DFT results

Q: What does ωB97X-D3(BJ) give for the gas-phase silylation reaction Ta(CH3)3Cl2 + Si2H6 → Ta(SiH3)(CH3)2Cl2 + SiH3CH3?
A: The newly formed Ta–Si bond distance in product 1 is 2.62 Å, the Mayer bond order of the first product's new tantalum–silicon bond is 1.01, the first product's Hirshfeld charge on tantalum is 0.57 e, the d(Si–C) of the new bond in the second product is 1.87 Å, the Mayer bond order of the second product's new silicon–carbon bond is 1.10 and the Hirshfeld charge at the Si center of the second product is 0.31 e.